When NaCuI2 (space group P4/mmm) is calculated with LDA, the ΔHf is -0.84 eV per atom.